Simulation summary

crystal; symmetry; case; method; remark; result
ZrO2 in the tetragonal P42/nmc structure with Mg replacing 3.12% of the cations, charge-balanced by vacancies on 1.56% of the O sites; -; coherent with the (111) plane of the polar phase at -2% biaxial strain, in its own most stable orientation, one SQS supercell (Zr31MgO63); r²SCAN+rVV10; -; "mean Bader charge of Mg 1.77 e; mean Bader charge of Zr 2.69 e; mean Bader charge of O -1.35 e"
aqueous cleavage of the Si-N bond of Si(OH)2-NH in the ring Si(OH)2NH(SiH2NH)3 (a cluster model of silicon nitride) by HF with H3O⁺; -; microsolvated by 3 additional H2O, c(preassociated etchant) = 1 mol/L, associative path; r²SCAN-D4/SMD//B3LYP-D4; this method missed its lab check; "Gibbs energy of the reactant complex relative to the separated reactants (25 °C) 9.1 kJ/mol; Gibbs energy of the first transition state relative to the separated reactants (Si-F forms and H transfer, 25 °C) 25.8 kJ/mol; Gibbs energy of the intermediate relative to the separated reactants (adduct, 25 °C) -7.3 kJ/mol; Gibbs energy of the second transition state relative to the separated reactants (Si-N breaks, 25 °C) 1.0 kJ/mol; Gibbs energy of the product complex relative to the separated reactants (25 °C) -69.4 kJ/mol"
isolated system of one neutral nitrogen atom and one neutral technetium atom; -; lowest state found, E(AB) − E(A) − E(B); scalar-relativistic MP2; not checked against measurements; "interaction energy (0.7 Å apart) 194.8 eV; interaction energy (0.8 Å apart) 105.9 eV; interaction energy (0.9 Å apart) 56.48 eV; interaction energy (1 Å apart) 28.97 eV; interaction energy (1.1 Å apart) 13.37 eV; interaction energy (1.2 Å apart) 4.128 eV"
amorphous multicomponent oxide with In, Ga and Zn cations in a mole ratio of 1:2:1; -; "O atom (bonded to 2 In and 1 Ga; 3.19 Å from the defect) at interstitial H (charge +1; as a hydroxyl; nearest metals Ga at 2.5 Å, In at 2.7 Å, Zn at 2.7 Å, In at 2.9 Å and Ga at 2.9 Å)"; r2SCAN; "such values missed their lab check; a learned potential made the glass"; "quadrupole coupling C_Q of ¹⁷O -4.17 MHz; field-gradient asymmetry η 0.75"
LaF3(0001); -; ligand transfer F* + SiCl(CH3)3 → Cl* + SiF(CH3)3, which hands Cl to a top La atom (originally bonded to 9 F), 1.33 nm² slab cell; ωB97M-V//r²SCAN+rVV10; r2SCAN+rVV10 missed its lab check on barriers; "activation barrier (from the adsorbed state) 0.71 eV; transition-state energy (relative to the separated reactants) 0.06 eV; reverse barrier (from the adsorbed products) 0.37 eV"
Mo(110)-(2×1)-O (θ = 1/2, 3-fold hollow sites); -; "surface Mo atom (bonded to 2 O and 10 Mo, and to C of the adsorbate; 1.0 Å below the adsorbate-free surface's top heavy atom) beside reacted HfCp2Me2 (split into C11H13Hf (on O) and CH3 (on Mo)), adsorbed at a surface density of 0.89 × 10¹⁴ per cm²"; RPBE ΔSCF on r²SCAN+rVV10 geometries; "its lab check passed, but had no case like this; other products may be lower"; "core-level Mo 3d5/2 binding energy (from the Fermi level, calibrated to one measured line) 228.31 eV; core-level Mo 3d5/2 binding-energy shift (relative to the substrate's own line) 0.41 eV"
the 180° domain wall on (11-20) in wurtzite Ga0.750Sc0.250N; -; the armchair inversion boundary, one random arrangement of 240 sites; LDA on r²SCAN+rVV10 geometries; not checked against measurements; "wall energy 294 mJ/m²; mean barrier for the wall to move one step, held flat 211 mJ/m²"
AlN(0001), with NH2 on three in four of the top Al atoms and NH3 on the rest, carrying the product of N-H* + Mo(NtBu)2(NMe2)2 → N-Mo(NtBu)2(NMe2)* + HNMe2; -; H2 adsorbed, in-plane cell area 1.00 nm²; HSE06-D3(BJ)//r²SCAN+rVV10; "not checked against measurements; the polar slab has an unscreened field; the precursor's own reaction is doubtful"; molecular adsorption energy (negative if bound) -0.12 eV
reaction CH3COOH + Si(OH)(NH2)2(NHSiH3) → Si(OH)(NH2)2(OC(O)(CH3)) + SiH3(NH2) in aqueous solution; -; 1 molar in pure water, molecules treated as undissociated, explicit solvent omitted; r²SCAN-D4/SMD//B3LYP-D4; checked against only a few measurements; Gibbs energy of reaction at 25 °C -26.2 kJ/mol
surface reaction Rh(CH2CHCH2)2(ads) + H(ads) → Rh(CH2CHCH2)(ads) + CH3CHCH2(ads) on Rh(111); -; -; harmonic transition-state theory on r²SCAN+rVV10//rev-vdW-DF2; "the same calculation in rev-vdW-DF2 missed its lab check on barriers; the saddle is only one stage's, and another may be higher; DFT didn't follow the whole path; the slab's lower magnetic state isn't used"; "log10 of the forward rate constant in s⁻¹ (200 °C, per site at unit coverages) 2.2; log10 of the forward rate constant in s⁻¹ (300 °C, per site at unit coverages) 4.1; log10 of the forward rate constant in s⁻¹ (400 °C, per site at unit coverages) 5.5; log10 of the backward rate constant in s⁻¹ (300 °C, per site at unit coverages) 6.7"
OH/NH-terminated β-Si3N4(0001) (6.0 and 6.0 nm⁻², respectively); -; ordered monolayer of the silanetriol C4H12O3Si (O-H* + R-Si(OH)3 → O-Si(OH)2R* + H2O, R = butyl), coverage 4 molecules nm⁻², 2 per surface cell; BEEF-vdW on rev-vdW-DF2 geometries; "this kind of calculation missed its lab check; such changes were mostly too negative; the silanes aren't cross-linked"; change in work function on coating (the step in the vacuum level, with no band bending) -1.62 eV
Zr3Al; Pm-3m, no. 221; V_ZrV_Al; RPBE + transition-state theory with r²SCAN vibrations; "the same calculation in r2SCAN missed its lab check on diffusion in compounds; a lower path may exist"; log10 of the defect's own diffusion coefficient in cm²/s at 300 °C -16.3
amorphous multicomponent oxide with In, Ga and Zn cations in a mole ratio of 4:1:1; -; "Ga atom (bonded to 4 O; 2.84 Å from the defect) at interstitial H (charge -1; as a hydroxyl; nearest metals In at 2.6 Å, In at 2.6 Å, Zn at 2.7 Å, In at 2.8 Å and In at 2.8 Å)"; LAK on r²SCAN geometries; "such values missed their lab check; a learned potential made the glass; metals trap two of the electrons, and in HSE06 such forms are almost never as stable as charge +1"; quadrupole coupling C_Q of ⁷¹Ga 10.5 MHz
Ir(PF3)4* → Ir(PF3)3* + PF3* on Al/Ir-terminated IrAl(110); -; -; optB88-vdW//rev-vdW-DF2; "the same calculation in rev-vdW-DF2 missed its lab check; the saddle is mainly another motion than the bond's breaking"; activation barrier from the adsorbed reactant 0.08 eV
sinoite (disilicon dinitride oxide); -; nearest-neighbor C_N–V_N pair, charge -1, spin 1/2, about C1 symmetry, nucleus: Si with 1 O at 1.66 Å, 1 N at 1.75 Å and 1 C at 1.76 Å, 2.99 Å from the atom with the most spin; PBEsol on HSE06 geometries; -; net spin on the atom (in its Voronoi cell) 0.163 electrons
gas-phase reaction PtCl2(cod) → PtCl(cod) + Cl; -; cod: 1,5-cyclooctadiene; a collision-limit estimate on ωB97M-V//PBE0-D3(BJ); not checked against measurements; "log10 of an upper bound on the high-pressure rate constant in s⁻¹ (200 °C) -21.0; log10 of an upper bound on the high-pressure rate constant in s⁻¹ (300 °C) -14.2; log10 of an upper bound on the high-pressure rate constant in s⁻¹ (400 °C) -9.5"
Zn/Ti co-doped zinc-blende AlN (4.17% Zn and 4.17% Ti, as fractions of cation sites); -; fully relaxed Al44Zn2Ti2N48 supercell, one special quasi-random structure; HSE06 on r²SCAN+rVV10 geometries; not checked against measurements; "highest filled level relative to the wurtzite phase's (aligned at the anions) 0.65 eV; lowest empty level relative to the wurtzite phase's (aligned at the anions) -0.50 eV"
regular C-C bond with added F near the interface of SiO2 on the polar faces of 4H-SiC (model 4); -; 1.1 Å inside 4H-SiC from interface 1, SiO2/4H-SiC on the (0001) Si face; HSE06; "one site in one model; the passivant doesn't stay bonded at the defect; the defect moves or rebonds away from this site"; "net spin moment (charge state +1) 0.00 μB; length of the F atom's shortest bond, to H (charge state +1) 0.939 Å; intrinsic atomic orbital (IAO) charge of the F atom (charge state +1) -0.51 e"
hexagonal lanthana; -; Cr_La defect, most favourable atomic arrangement for each defect charge; HSE06; not checked against measurements; "relaxation volume (charge -1, Fermi level at the valence band top) -2.0 Å³; relaxation volume (charge -1, Fermi level at the conduction band bottom) -2.9 Å³"
H interstitial close to the Si(001)/Si3N4 interface; -; 0.3 Å into the Si from interface 2, bonded to 1 N at charge +1, bonded to 1 N at charge -1; HSE06; "one site in one model; the H stays a proton, with its electrons on the stack's own atoms"; "net spin moment (charge state 0) 1 μB; length of the H atom's shortest bond, to N (charge state 0) 1.014 Å; intrinsic atomic orbital (IAO) charge of the H atom (charge state 0) 0.30 e; largest Hirshfeld spin of one atom, on Si (charge state 0) 0.44 μB"
Ru; P63/mmc; (1 1 -2 14) surface, unreconstructed, vicinal to (0001); RPBE on rescaled PBEsol geometries; not checked against measurements; surface energy 2.68 J/m2
amorphous SiO2 with 4.1 OH/nm²; -; "reaction O-H* + WF6 → O-WF5* + HF at a full inhibitor layer of (dimethylamino)trimethylsilane (bound by SiMe3(NMe2) + H* → SiC3H9* + C2H7N; 2.8 per nm²), in-plane cell area 1.45 nm²"; HSE06-D3(BJ)//r²SCAN+rVV10; "not checked against measurements; one patch of a glass that a learned potential made; the slab has a lower form"; "transition-state energy (relative to the separated reactants) 1.73 eV; activation barrier (from the adsorbed state) 2.12 eV; shift of the transition-state energy by the inhibitor (inhibited less uninhibited surface, each at its best site) 1.64 eV; reaction energy (from the separated reactants to the adsorbed products) 0.57 eV; reaction energy (from the separated reactants to the separated products) 0.87 eV"
hydroxylated monoclinic ZrO2(-111), with 4.5 bridging OH per nm²; -; reacted tBuCOOH (split into C5H9O2 (on Zr) and H (on O)), coverage 0.75 per nm²; r²SCAN on r²SCAN+rVV10 geometries; other products may be lower; shift of the vacuum level by the adsorbate (relative to the adsorbate-free surface) -0.24 eV
OH adsorbed on bare monoclinic HfO2(-111); -; coverage 0.76 per nm², intact; r²SCAN+rVV10 in VASP; not checked against measurements; adsorption energy (negative if bound) -2.06 eV
Os2Al3; I4/mmm; (100) top surface, current along [010], single crystal with fully diffuse surfaces; r²SCAN + a Boltzmann size-effect model; "not checked against measurements; its bulk resistivity comes from a calculation that missed its lab check"; "thin-film resistivity at 295 K (5 nm thick) 18.8 μΩ cm; thin-film resistivity at 295 K (10 nm thick) 14.6 μΩ cm; thin-film resistivity at 295 K (20 nm thick) 12.2 μΩ cm"
amorphous InGaZnO4 of low density (4.75 g/cm³); -; O atom (bonded to 2 In and 1 Zn at 1.90 to 2.14 Å), defect-free, quenched sample 1; HSE06 on r²SCAN geometries; "such values missed their lab check; a learned potential made the glass"; quadrupole coupling C_Q of ¹⁷O 5.09 MHz
La5Ni2Al3; Cmcm, no. 63; structure optimized with r2SCAN, axes chosen so that a > c > b; r2SCAN; -; "product ρλ of resistivity and mean free path (constant mean free path, along a) 29.0 ×10⁻¹⁶ Ω m²; product ρλ of resistivity and mean free path (constant mean free path, along b) 35.0 ×10⁻¹⁶ Ω m²; product ρλ of resistivity and mean free path (constant mean free path, along c) 23.3 ×10⁻¹⁶ Ω m²; product ρλ of resistivity and mean free path (constant mean free path, from the conductivity's mean over directions) 28.3 ×10⁻¹⁶ Ω m²"
Pca2₁ HfO2 with 6.25% Sn on the cation sites; -; ε_biax = 0%, (111) film, one Hf30Sn2O64 SQS, monodomain, axes: 1 long, 3 along P (P = 0 in fluorite); r²SCAN+rVV10; not checked against measurements; "elastic constant C44 99 GPa; elastic constant C55 94 GPa; elastic constant C66 139 GPa"
nickeline (nickel arsenide); -; -; r²SCAN + spin-orbit coupling; "not checked against measurements; the lattice has imaginary phonons at 295 K in one or more functionals"; "ballistic conductance per area (across the (0001) plane) 0.986 ×10¹⁵ S/m²; ballistic conductance per area (across the (10-10) plane) 0.852 ×10¹⁵ S/m²; ballistic conductance per area (across the (11-20) plane) 0.879 ×10¹⁵ S/m²; ballistic conductance per area (across the (10-11) plane) 0.872 ×10¹⁵ S/m²; ballistic conductance per area (mean over all planes) 0.878 ×10¹⁵ S/m²"
the reaction Sc(Me-amd)Cp2* + H* → ScCp2* + HMe-amd* on Al/Sc-terminated Al3Sc(111); -; HMe-amd: N,N'-dimethylacetamidine, Me-amd: N,N'-dimethylacetamidinate; harmonic transition-state theory on r²SCAN+rVV10//rev-vdW-DF2; "the same calculation in rev-vdW-DF2 missed its lab check on barriers; only an estimate, as no saddle converged"; "log10 of the forward rate constant in s⁻¹ (200 °C, per site at unit coverages) -16.4; log10 of the forward rate constant in s⁻¹ (300 °C, per site at unit coverages) -11.2; log10 of the forward rate constant in s⁻¹ (400 °C, per site at unit coverages) -7.6; log10 of the backward rate constant in s⁻¹ (300 °C, per site at unit coverages) -7.7"
α-aluminum oxide; R-3c, no. 167; Si_O defect, using elemental reference phases for the atomic chemical potentials; rev-vdW-DF2 with HSE06 band edges; "an unsure finite-size correction; not checked against measurements"; "formation energy with Fermi level in mid gap 11.75 eV; most stable charge with Fermi level in mid gap 4 e"
Si(100)-(2×1) surface with one OH and one H per dimer and all OH groups aligned on one side of the row; -; "reaction Si-H* + Ru(EtCp)2 → Si-Ru(EtCp)* + EtCpH (Ru(EtCp)2 = bis(ethylcyclopentadienyl)ruthenium) at a full inhibitor layer of (dimethylamino)trimethylsilane (bound by SiMe3(NMe2) + H* → SiC3H9* + C2H7N; 3.4 per nm²), less one molecule per cell,, 1.18 nm² periodic slab, gas held at 10 Pa"; transition-state theory on optB88-vdW//r²SCAN+rVV10; "not checked against measurements; with estimated vibrations"; "Arrhenius activation energy of the reaction from the adsorbed state (250 °C) 3.51 eV; log10 of the rate constant of the reaction from the adsorbed state in s⁻¹ (250 °C) -22.7; log10 of the reverse rate constant in s⁻¹ (250 °C) 3.1; log10 of the reaction probability per collision (250 °C) -29.9"